Simulation summary

- CuNi3Co3(10-10) surface in P63/m, 11.3 Å thin film: HSE (remark: doubtful: the cells may be in different spin or electronic states, so their differences needn't come from the stated change) workfunction 4.36 eV
- CoTi4(100) surface in I4/m, 7.0 Å thin film: BLYP workfunction 3.26 eV
- Ti3Ge(110) surface in Cmcm, 10.0 Å thin film: LDA workfunction 3.49 eV
- TaHfS3Se, Nb atom occupying a Ta lattice site in a sheet, 1 of 6 replaced: BEEF-vdW (remark: doubtful) workfunction 5.41 eV
- SnGa2Mn2, (0001)-oriented film, film thickness ~15 Å, plane indexed on the ordered lattice: WC workfunction 4.44 eV
- Ca3Mg4Y2, (0001) film, about 10 Å thick (on the ordered crystal's own axes), with Ba for the outermost Ca: HSE (remark: doubtful: this k-mesh is coarse for a metal) workfunction 1.80 eV
- BiAlS2(001) surface in P2/c, 11.8 Å thin film: r²SCAN (remark: doubtful) workfunction 4.49 eV
- GaAuZr(110) surface in F-43m, 17.6 Å thin film: r²SCAN+SOC workfunction 3.98 eV
- RuUB4(010) surface in Cmmm, 9.3 Å thin film: r²SCAN workfunction 3.13 eV
- CaCu9Cd2 in P4/mbm, (100) surface, 4.1 Å film: r²SCAN workfunction 4.39 eV
- Al2LaC2(10-11) surface in P-3m1, 11.0 Å thin film: PBEsol+SOC workfunction 2.53 eV
- PtTi, (110)-oriented film, roughly 8 angstroms thick: HSE workfunction 4.35 eV
- GaTi3C(100) surface in P4/mbm, 11.6 Å thin film: HISS workfunction 2.64 eV
- ZnCo2Hf2(100) surface in Immm, 8.0 Å thin film: HSE workfunction 4.30 eV
- BiSnGa, (110)-oriented film, roughly 12 angstroms thick: optPBE-vdW workfunction 4.15 eV
- Y2PdGe in P21/m, (110) surface, 10.0 Å film: r²SCAN+SOC workfunction 4.27 eV
- PdSnSe3, Bi substituting for Se (next to 3 Pd) in a sheet, 1 in 12: r²SCAN+D3(BJ) (remark: doubtful) workfunction 5.47 eV
- Zr3O(10-10) surface in R-3c, 4.8 Å thin film: HSE workfunction 3.14 eV
- GaIr2W(110) surface in P4/mmm, 8.0 Å thin film: HSEsol+SOC workfunction 4.89 eV
- PbYbLi(11-20) surface in P-6m2, 7.3 Å thin film: GGA-PBEsol workfunction 3.60 eV
- Ga2AuPdCa(100) surface in P4/nmm, 8.4 Å thin film: r²SCAN workfunction 3.88 eV
- TaPd6Cu5 in Cmmm, (010) surface, 11.8 Å film: GGA-PBEsol workfunction 4.72 eV
- Zr3O2, (10-11) film, about 12 Å thick: r²SCAN workfunction 2.91 eV
- MgYRh in P-62m, (10-10) surface, 6.3 Å film: r²SCAN workfunction 3.21 eV